Computed values

compound & space group & system & functional & remark & result & observed \\
\hline
D03 Fe3Si & - & - & DFT (PBE) & - & lowest zone-centre optic mode frequency (negative when imaginary) 254.3 cm^-1 & - \\
MgSc2SiO6 & P-6m2, hexagonal & - & MACE-MPA-0+D3(BJ) (machine-learned potential) & - & lowest zone-centre optic mode frequency (negative when imaginary) -62.59 cm^-1 & - \\
TiW & P21/m, monoclinic & +0.5% biaxial strain in the (001) plane & PET-MAD-S 1.6 (machine-learned potential) & - & lowest zone-centre optic mode frequency (negative when imaginary) 128.5 cm^-1 & - \\
MoNbCo6 & P4/mmm, tetragonal & - & PET-OMat-S (machine-learned potential) & - & lowest zone-centre optic mode frequency (negative when imaginary) 145.8 cm^-1 & - \\
LiCoSc2 & Fm-3m, cubic & - & DFT (PBEsol) & doubtful: differences from other cells or methods may come from unequal k-meshes, smearings or other settings & lowest zone-centre optic mode frequency (negative when imaginary) 159.5 cm^-1 & - \\
CaF2-type CoSi2 & - & +1.2% uniaxial strain along [111] & DFT-LDA & - & lowest zone-centre optic mode frequency (negative when imaginary) 334.4 cm^-1 & - \\
ordered W0.5Mo0.5O3 & P21, monoclinic & - & SevenNet-0 (machine-learned potential) & - & lowest zone-centre optic mode frequency (negative when imaginary) 34.18 cm^-1 & - \\
SnSi3 & P-4m2 & on the lattice of GeSi3 & GFN1-xTB (tight binding) & - & lowest zone-centre optic mode frequency (negative when imaginary) 27.90 cm^-1 & - \\
α-Ti & P63/mmc, hexagonal & -1.6% biaxial strain in the (0001) plane & vdW-DF-C09 & - & lowest zone-centre optic mode frequency (negative when imaginary) 122.3 cm^-1 & - \\
InAlPSb & Pmm2, orthorhombic & -3% uniaxial strain along [001] & DFT (PBEsol) & - & lowest zone-centre optic mode frequency (negative when imaginary) 60.33 cm^-1 & - \\
BaCaZn2Ge2 & P-6m2 & - & DFT (PBE) & - & lowest zone-centre optic mode frequency (negative when imaginary) 61.13 cm^-1 & - \\
anatase-type SnO2 & I41/amd & +1.2% biaxial strain in the (001) plane & DFT (PBEsol) & - & lowest zone-centre optic mode frequency (negative when imaginary) 142.5 cm^-1; direction-averaged optical dielectric constant 4.237; static refractive index n(0) averaged over directions 2.058 & unstrained SnO2 (P42/mnm): refractive index 1.997 (at 589 nm); unstrained SnO2 (rutile, P42/mnm): electronic permittivity 4 (directional average) \\
KYHf2O6 & Amm2, orthorhombic & - & SevenNet-0 (machine-learned potential) & - & lowest zone-centre optic mode frequency (negative when imaginary) -54.62 cm^-1 & - \\
CdZnSSe & P3m1, trigonal & - & DFT-LDA & - & lowest zone-centre optic mode frequency (negative when imaginary) 32.16 cm^-1 & - \\
zinc blende ZnS & F-43m & -2% biaxial strain in the (001) plane & DFT-LDA & - & lowest zone-centre optic mode frequency (negative when imaginary) 296.5 cm^-1; direction-averaged optical dielectric constant 6.132; static refractive index n(0) averaged over directions 2.476; optical birefringence (extraordinary minus ordinary) 0.038 & unstrained ZnS (sphalerite, F-43m): electronic permittivity 5.2; unstrained ZnS (wurtzite, P63mc): size of the birefringence 0.004 (single crystal, at 1400 nm); unstrained ZnS (zincblende, F-43m): refractive index 2.3 \\
Cd2Zn2Se2TeS & P3m1, trigonal & - & r2SCAN meta-GGA & - & lowest zone-centre optic mode frequency (negative when imaginary) 28.32 cm^-1 & - \\
ordered NiSe0.5S0.5 & P-6m2, hexagonal & - & DFT (PBEsol) & - & lowest zone-centre optic mode frequency (negative when imaginary) 98.06 cm^-1 & - \\
La3AlGe & Pm-3m, cubic & - & DFT (PBE) & - & lowest zone-centre optic mode frequency (negative when imaginary) -60.31 cm^-1 & - \\
MoSSe & P-3m1, trigonal & -3% biaxial strain in the (0001) plane & GFN1-xTB (tight binding) & doubtful: it relaxed to a cell whose proportions differ from the given one's by over 8% & lowest zone-centre optic mode frequency (negative when imaginary) 21.09 cm^-1 & - \\
CdZnSeTe & P3m1, trigonal & - & DFT-LDA & - & lowest zone-centre optic mode frequency (negative when imaginary) 33.43 cm^-1 & - \\
cubic BaTiO3 & - & -0.8% biaxial strain in the (001) plane & rigid-ion Morse (force field) & - & lowest zone-centre optic mode frequency (negative when imaginary) 193.3 cm^-1 & - \\
HfTiN2 & P4/mmm & +3% biaxial strain in the (001) plane & DFT (PBEsol) & - & lowest zone-centre optic mode frequency (negative when imaginary) 189.7 cm^-1 & - \\
MgZn2Te3 & P63mc, hexagonal & on the lattice of CdZn2Te3 & MACE-MPA-0 (machine-learned potential) & - & lowest zone-centre optic mode frequency (negative when imaginary) 22.65 cm^-1 & - \\
CaTiO3 & R3m, rhombohedral & - & DFT (PBEsol) & - & lowest zone-centre optic mode frequency (negative when imaginary) 18.36 cm^-1; direction-averaged optical dielectric constant 5.802; static refractive index n(0) averaged over directions 2.409; optical birefringence (extraordinary minus ordinary) -0.079 & CaTiO3 (Pnma): electronic permittivity 6 (square of refractive index); CaTiO3 (perovskite, Pnma): refractive index 2.38 (at 589 nm, single value); CaTiO3 (perovskite, orthorhombic, Pnma): size of the birefringence 0.002 (single crystal, at 589 nm) \\
In4TeSe2S & P3m1, trigonal & - & SevenNet-l3i5+D3(BJ) (machine-learned potential) & - & lowest zone-centre optic mode frequency (negative when imaginary) 15.76 cm^-1 & - \\
Hf2WSiO8 & I-4m2, tetragonal & - & DFT (PBEsol) & - & lowest zone-centre optic mode frequency (negative when imaginary) -85.31 cm^-1 & - \\
RuCuAl2 & P4/mmm, tetragonal & - & DFT (PBE) & - & lowest zone-centre optic mode frequency (negative when imaginary) 135.3 cm^-1 & - \\
ordered Ge1.5Si1.5N4 & P-6, hexagonal & +1% uniaxial strain along [0001] & DFT (PBEsol) & - & lowest zone-centre optic mode frequency (negative when imaginary) 135.5 cm^-1; direction-averaged optical dielectric constant 4.746 & - \\
Cd2SbCl & R-3m, rhombohedral & - & PET-OMat-S (machine-learned potential) & - & lowest zone-centre optic mode frequency (negative when imaginary) -55.16 cm^-1 & - \\
trigonal Te & P3221, trigonal & -4.5% uniaxial strain along [1-100] & PBE+D3(BJ) & - & lowest zone-centre optic mode frequency (negative when imaginary) 74.50 cm^-1 & - \\
Sb5GaN4As2 & P31m & - & r2SCAN meta-GGA & - & lowest zone-centre optic mode frequency (negative when imaginary) 42.94 cm^-1 & - \\
InGaAl2S6 & Pm, monoclinic & - & MACE-MPA-0 (machine-learned potential) & - & lowest zone-centre optic mode frequency (negative when imaginary) 24.59 cm^-1 & - \\